Formula  Space group  System  Theory  Remark  Result
Ca2MgIn6  P-3m1  (10-10) surface, 11.1 Å film  r2SCAN meta-GGA  doubtful  near-Fermi-level density of states (DOS, window half-width ≈ 0.2 eV) 0.367 states/eV per atom
Sc₄SiPS₂(100)  I4̄m2  7.9 Å film  HSE06 hybrid DFT  -  work function Φ 3.45 eV
intermetallic Be₁₇Zr₂  R3̄m  neutral beryllium-site vacancy (10-fold site), 38-atom cell  HSE06 hybrid DFT  -  near-Fermi-level density of states (DOS, window half-width ≈ 0.4 eV) 0.152 states/eV per atom
Fr₂NaInF₆ (francium sodium indium fluoride)  Fm3̄m  (110)-oriented surface, 9.5 Å film  PET-MAD-S 1.6 (machine-learned potential)  -  surface energy 0.38 J m⁻²